Calculated properties

Calculations on the conversion of Sc(OH)2(NHScF2(H2O))(H2O) into ScF2(OOH)(H2O) and Sc(OH)2(NH2)(H2O) by reaction with H2O2 in water (1 mol dm⁻³ in pure water, undissociated forms, no explicit solvent) with ωB97M-V/SMD//B3LYP-D4 (remark: checked against only a few measurements) yield a change in Gibbs energy on reaction at 25 °C of -63.2 kJ/mol and an electronic reaction energy of -56.8 kJ/mol. Calculations on the band of the antisymmetric Mo-Cl stretch of Cl bonded to Mo (one mode per cell) at the reacting site before the step O-MoCl4* + N2H4 → O-MoCl3(NHNH2)* + HCl (earlier: MoCl5 binds at O-H and loses Cl as HCl) on α-cristobalite SiO2(101) with 4.9 single silanols per nm² (1.6 nm² cell) with GGA-PBEsol (remark: not checked against measurements) yield an integrated IR absorption intensity per cell, polarised along the surface normal of 0.3 km/mol. With HSE, we obtain for Tc substituting for Ti in rutile (TiO2) (charge -1, spin 1, about D2h symmetry, nucleus: Ti with 6 O at 1.86 to 2.05 Å, 2.84 Å from the atom with the most spin, mean of 2 alike) a spin density integrated over the atom's Voronoi cell of -0.038 electrons, a PAW-sphere p spin population of the atom of -0.001 electrons and an atomic d spin population ρd (PAW sphere) of -0.038 electrons. With r2SCAN+rVV10//rev-vdW-DF2, we obtain for HF* → F* + H* bond scission on Al-terminated Al3Ta (110) pre-covered with 17.2 F nm⁻² (A = 1.4 nm²) (remark: the same calculation in rev-vdW-DF2 missed its lab check on clean surfaces' barriers; the layer has a lower arrangement that the search missed; the surface itself rearranges; counts from the reactant's rearranged layer; the top may be too high, as its layer is in a higher form than the reactant's; may include a further rebuilding of the surface; the layer is metastable; it binds differently on the clean surface) a change in apparent activation energy relative to the clean surface, both measured from the gas phase of 0.83 eV.